Q: What does RPBE give for N2H4 adsorbed on bare Ti(0001) (coverage 0.84 per nm², intact) (remark: the same calculation in r2SCAN+rVV10 missed its lab check; the slab's magnetism is unchecked; at best metastable, as a reacted form is lower in r2SCAN+rVV10)?
A: The adsorption energy E_ads (negative = exothermic) is -0.82 eV.

Task: estimate the ωB97M-V/SMD//B3LYP-D4 result for the second intermediate in the aqueous cleavage of the Ge-Ge bond of Ge(OGeH3)3-GeH3 (a cluster model of germanium under its native oxide) by HF2⁻ (3 further explicit waters, etchant at 1 mol/L, associative path; at this point: with the bond broken and a new group on the center).
Answer: intrinsic atomic orbital (IAO) charge on the Ge center 1.79 e, IAO charge q(Ge) of the leaving atom -0.39 e and Wiberg bond index of the newly formed Ge–F bond 0.60